r2SCAN+rVV10 gives triclinic C13H10CrO5 in P-1, No. 2 an electron density-of-states effective mass of 13 mₑ, a 300 K effective density of conduction-band states N_C of 1.2e+21 cm^-3, a gap to the next-higher conduction band of 0.00 eV, a valence-band density-of-states effective mass of 16 mₑ, an effective density of states in the valence band at 300 K of 1.6e+21 cm^-3 and a VB1–VB2 splitting of 0.04 eV.
r2SCAN meta-GGA gives 6H-perovskite Ba4Sb2O9 in P6_3/mmc, No. 194 an electron density-of-states effective mass of 0.43 mₑ, a 300 K effective density of conduction-band states N_C of 7e+18 cm^-3, a gap to the next-higher conduction band of 0.64 eV, a m_h* of 5.9 mₑ, a valence-band density-of-states effective mass of 7.8 mₑ and an effective density of states in the valence band at 300 K of 5.4e+20 cm^-3.
r2SCAN meta-GGA predicts that Na3LiZr3Se8 in R-3m has an electron density-of-states effective mass of 2.2 mₑ, a 300 K effective density of conduction-band states N_C of 8.2e+19 cm^-3, a gap to the next-higher conduction band of 0.00 eV, a m_h* of 0.97 mₑ, a valence-band density-of-states effective mass of 2.3 mₑ and an effective density of states in the valence band at 300 K of 8.9e+19 cm^-3.
r2SCAN meta-GGA predicts that Pb4GdSb3O13 in R3m has an electron density-of-states effective mass of 0.36 mₑ, a 300 K effective density of conduction-band states N_C of 5.3e+18 cm^-3, an energy separation to the next conduction band of the same spin of 1.27 eV, an energy distance to the bottom of the conduction band of opposite spin of 0.00 eV, a m_h* of 3.4 mₑ and a valence-band density-of-states effective mass of 6.4 mₑ.
r2SCAN+U predicts that RbMnCl3·2H2O in P-1 has an electron density-of-states effective mass of 0.45 mₑ, a 300 K effective density of conduction-band states N_C of 7.5e+18 cm^-3, an energy separation to the next conduction band of the same spin of 0.13 eV, a m_h* of 31 mₑ, a valence-band density-of-states effective mass of 13 mₑ and an effective density of states in the valence band at 300 K of 1.2e+21 cm^-3.
r2SCAN+rVV10 predicts that Sc2IBr2 in C2/m has an electron density-of-states effective mass of 2.9 mₑ, a 300 K effective density of conduction-band states N_C of 1.2e+20 cm^-3, a gap to the next-higher conduction band of 0.22 eV, a m_h* of 5.1 mₑ, a valence-band density-of-states effective mass of 6.2 mₑ and an effective density of states in the valence band at 300 K of 3.9e+20 cm^-3.
r2SCAN+U predicts that monoclinic Fr2K4Fe2O5 in C2/m, No. 12 has an electron density-of-states effective mass of 0.50 mₑ, a 300 K effective density of conduction-band states N_C of 8.8e+18 cm^-3, an energy separation to the next conduction band of the same spin of 1.28 eV, a m_h* of 7.2 mₑ, a valence-band density-of-states effective mass of 9.8 mₑ and an effective density of states in the valence band at 300 K of 7.7e+20 cm^-3.
r2SCAN+rVV10 gives tetragonal AcCuCl4 in I4_1/a, No. 88 an electron density-of-states effective mass of 3.2 mₑ, a 300 K effective density of conduction-band states N_C of 1.5e+20 cm^-3, a gap to the next-higher conduction band of 0.22 eV, a m_h* of 9.7 mₑ, a valence-band density-of-states effective mass of 9.1 mₑ and an effective density of states in the valence band at 300 K of 6.9e+20 cm^-3.
r2SCAN meta-GGA gives orthorhombic CaInAlS4 in Cmcm, No. 63 an electron density-of-states effective mass of 0.34 mₑ, a 300 K effective density of conduction-band states N_C of 5e+18 cm^-3, a gap to the next-higher conduction band of 0.58 eV, a m_h* of 1.4 mₑ, a valence-band density-of-states effective mass of 3.4 mₑ and an effective density of states in the valence band at 300 K of 1.6e+20 cm^-3.
r2SCAN meta-GGA predicts that trigonal TlBiCr2O8 in P-3, No. 147 has an electron density-of-states effective mass of 3.1 mₑ, a 300 K effective density of conduction-band states N_C of 1.4e+20 cm^-3, a gap to the next-higher conduction band of 0.22 eV, a m_h* of 4.0 mₑ, a valence-band density-of-states effective mass of 3.9 mₑ and an effective density of states in the valence band at 300 K of 2e+20 cm^-3.
r2SCAN meta-GGA gives orthorhombic YbBiGeO5 in Pbca, No. 61 an electron density-of-states effective mass of 31 mₑ, a 300 K effective density of conduction-band states N_C of 4.3e+21 cm^-3, an energy separation to the next conduction band of the same spin of 0.00 eV, a m_h* of 33 mₑ, a valence-band density-of-states effective mass of 14 mₑ and an effective density of states in the valence band at 300 K of 1.4e+21 cm^-3.
r2SCAN+rVV10 gives rhombohedral SmBrClF in R3m, No. 160 an electron density-of-states effective mass of 1.1 mₑ, a 300 K effective density of conduction-band states N_C of 2.8e+19 cm^-3, a gap to the next-higher conduction band of 1.08 eV, a m_h* of 1.9 mₑ, a valence-band density-of-states effective mass of 3.1 mₑ and an effective density of states in the valence band at 300 K of 1.3e+20 cm^-3.
r2SCAN meta-GGA predicts that trigonal CsRbTeF6 in P3, No. 143 has an electron density-of-states effective mass of 11 mₑ, a 300 K effective density of conduction-band states N_C of 9.7e+20 cm^-3, a gap to the next-higher conduction band of 0.48 eV, a m_h* of 9.8 mₑ, a valence-band density-of-states effective mass of 14 mₑ and an effective density of states in the valence band at 300 K of 1.3e+21 cm^-3.
r2SCAN+rVV10 gives C15H12N2O in P-1 an electron density-of-states effective mass of 6.9 mₑ, a 300 K effective density of conduction-band states N_C of 4.5e+20 cm^-3, a gap to the next-higher conduction band of 0.23 eV, a m_h* of 11 mₑ, a valence-band density-of-states effective mass of 11 mₑ and an effective density of states in the valence band at 300 K of 9e+20 cm^-3.
r2SCAN+rVV10 predicts that trigonal Ag3I2Cl in P3m1, No. 156 has an electron density-of-states effective mass of 0.25 mₑ, a 300 K effective density of conduction-band states N_C of 3.1e+18 cm^-3, a gap to the next-higher conduction band of 1.75 eV, a m_h* of 1.1 mₑ, a valence-band density-of-states effective mass of 2.3 mₑ and an effective density of states in the valence band at 300 K of 9e+19 cm^-3.
r2SCAN meta-GGA gives monoclinic Li2Sc2TiS6 in C2/m, No. 12 an electron density-of-states effective mass of 2.4 mₑ, a 300 K effective density of conduction-band states N_C of 9.2e+19 cm^-3, a gap to the next-higher conduction band of 0.11 eV, a m_h* of 0.57 mₑ, a valence-band density-of-states effective mass of 1.0 mₑ and an effective density of states in the valence band at 300 K of 2.5e+19 cm^-3.
r2SCAN+rVV10 predicts that triclinic C18H13BF2N2O3 in P-1, No. 2 has an electron density-of-states effective mass of 10 mₑ, a 300 K effective density of conduction-band states N_C of 8.4e+20 cm^-3, a gap to the next-higher conduction band of 0.00 eV, a m_h* of 7.9 mₑ, a valence-band density-of-states effective mass of 9.1 mₑ and an effective density of states in the valence band at 300 K of 6.9e+20 cm^-3.
r2SCAN meta-GGA predicts that BaCrSeO6 in C2 has an electron density-of-states effective mass of 15 mₑ, a 300 K effective density of conduction-band states N_C of 1.5e+21 cm^-3, an energy separation to the next conduction band of the same spin of 0.95 eV, a m_h* of 8.5 mₑ, a valence-band density-of-states effective mass of 9.4 mₑ and an effective density of states in the valence band at 300 K of 7.2e+20 cm^-3.
r2SCAN meta-GGA predicts that rhombohedral Ca3BiRu4O14 in R-3m, No. 166 has an electron density-of-states effective mass of 1.8 mₑ, a 300 K effective density of conduction-band states N_C of 6.1e+19 cm^-3, an energy separation to the next conduction band of the same spin of 0.11 eV, a m_h* of 0.81 mₑ, a valence-band density-of-states effective mass of 2.7 mₑ and an effective density of states in the valence band at 300 K of 1.1e+20 cm^-3.
r2SCAN+rVV10 predicts that rhombohedral MgSb2Te4 in R-3m, No. 166 has an electron density-of-states effective mass of 0.60 mₑ, a 300 K effective density of conduction-band states N_C of 1.2e+19 cm^-3, a gap to the next-higher conduction band of 0.30 eV, a m_h* of 0.44 mₑ, a valence-band density-of-states effective mass of 0.42 mₑ and an effective density of states in the valence band at 300 K of 6.7e+18 cm^-3.
r2SCAN meta-GGA predicts that orthorhombic K2AgH3 in Cmce, No. 64 has an electron density-of-states effective mass of 1.8 mₑ, a 300 K effective density of conduction-band states N_C of 5.9e+19 cm^-3, a gap to the next-higher conduction band of 0.00 eV, a m_h* of 2.0 mₑ, a valence-band density-of-states effective mass of 6.1 mₑ and an effective density of states in the valence band at 300 K of 3.8e+20 cm^-3.
r2SCAN meta-GGA gives monoclinic Ba3P14 in P2_1/c, No. 14 an electron density-of-states effective mass of 1.6 mₑ, a 300 K effective density of conduction-band states N_C of 5e+19 cm^-3, a gap to the next-higher conduction band of 0.00 eV, a m_h* of 2.2 mₑ, a valence-band density-of-states effective mass of 3.3 mₑ and an effective density of states in the valence band at 300 K of 1.5e+20 cm^-3.
r2SCAN meta-GGA predicts that orthorhombic Li2USe3 in Cmmm, No. 65 has an electron density-of-states effective mass of 7.6 mₑ, a 300 K effective density of conduction-band states N_C of 5.3e+20 cm^-3, an energy separation to the next conduction band of the same spin of 0.07 eV, a m_h* of 5.8 mₑ, a valence-band density-of-states effective mass of 5.4 mₑ and an effective density of states in the valence band at 300 K of 3.2e+20 cm^-3.
r2SCAN+U gives tetragonal KRaUO4 in I4mm, No. 107 an electron density-of-states effective mass of 5.5 mₑ, a 300 K effective density of conduction-band states N_C of 3.3e+20 cm^-3, an energy separation to the next conduction band of the same spin of 0.00 eV, a valence-band density-of-states effective mass of 33 mₑ, an effective density of states in the valence band at 300 K of 4.7e+21 cm^-3 and a ΔE to next VB (same spin) of 1.10 eV.
r2SCAN+rVV10 gives CsNaPtBr6 in P312 an electron density-of-states effective mass of 9.3 mₑ, a 300 K effective density of conduction-band states N_C of 7.1e+20 cm^-3, a gap to the next-higher conduction band of 0.03 eV, a m_h* of 7.4 mₑ, a valence-band density-of-states effective mass of 11 mₑ and an effective density of states in the valence band at 300 K of 9.5e+20 cm^-3.
r2SCAN+rVV10 predicts that monoclinic Cs2Li2GeCl6 in C2/m, No. 12 has an electron density-of-states effective mass of 0.98 mₑ, a 300 K effective density of conduction-band states N_C of 2.4e+19 cm^-3, a gap to the next-higher conduction band of 0.61 eV, a m_h* of 1.9 mₑ, a valence-band density-of-states effective mass of 3.7 mₑ and an effective density of states in the valence band at 300 K of 1.8e+20 cm^-3.
r2SCAN+rVV10 gives rhombohedral Rb3La3PaS8 in R-3m, No. 166 an electron density-of-states effective mass of 0.67 mₑ, a 300 K effective density of conduction-band states N_C of 1.4e+19 cm^-3, an energy separation to the next conduction band of the same spin of 0.24 eV, an energy distance to the bottom of the conduction band of opposite spin of 0.08 eV, a valence-band density-of-states effective mass of 9.0 mₑ and an effective density of states in the valence band at 300 K of 6.8e+20 cm^-3.
r2SCAN+U gives monoclinic KCuVCl5 in C2/c, No. 15 an electron density-of-states effective mass of 3.4 mₑ, a 300 K effective density of conduction-band states N_C of 1.5e+20 cm^-3, an energy separation to the next conduction band of the same spin of 0.00 eV, an energy distance to the bottom of the conduction band of opposite spin of 1.73 eV, a m_h* of 2.3 mₑ and a valence-band density-of-states effective mass of 1.2 mₑ.
r2SCAN meta-GGA gives tetragonal NaPrCr2O8 in I-4m2, No. 119 an electron density-of-states effective mass of 1.2 mₑ, a 300 K effective density of conduction-band states N_C of 3.3e+19 cm^-3, a gap to the next-higher conduction band of 0.41 eV, a m_h* of 5.4 mₑ, a valence-band density-of-states effective mass of 6.7 mₑ and an effective density of states in the valence band at 300 K of 4.3e+20 cm^-3.
r2SCAN meta-GGA gives RbBiBe2F8 in R32 an electron density-of-states effective mass of 9.3 mₑ, a 300 K effective density of conduction-band states N_C of 7.2e+20 cm^-3, a gap to the next-higher conduction band of 0.28 eV, a m_h* of 11 mₑ, a valence-band density-of-states effective mass of 14 mₑ and an effective density of states in the valence band at 300 K of 1.3e+21 cm^-3.
r2SCAN+rVV10 gives monoclinic C5H11NO in P2_1/c, No. 14 an electron density-of-states effective mass of 18 mₑ, a 300 K effective density of conduction-band states N_C of 2e+21 cm^-3, a gap to the next-higher conduction band of 0.00 eV, a m_h* of 31 mₑ, a valence-band density-of-states effective mass of 18 mₑ and an effective density of states in the valence band at 300 K of 2e+21 cm^-3.
r2SCAN+U gives monoclinic Ba3Fe2Ge4O14 in C2, No. 5 an electron density-of-states effective mass of 12 mₑ, a 300 K effective density of conduction-band states N_C of 1.1e+21 cm^-3, an energy separation to the next conduction band of the same spin of 0.00 eV, an energy distance to the bottom of the conduction band of opposite spin of 0.02 eV, a m_h* of 4.5 mₑ and a valence-band density-of-states effective mass of 3.8 mₑ.